| Formula | Space group | Theory | Density [g/cm³] | Mean distance to the nearest neighbour [Å] | Lattice constant a [Å] | Lattice constant c [Å] | Mean distance from the Al site to its 6 nearest neighbours [Å] |
|---|---|---|---|---|---|---|---|
| Al1 N2 Y1 | I4_1/amd | DFT-PBEsol | 5.096 | 2.041 | 4.684 | 8.549 | 2.215 |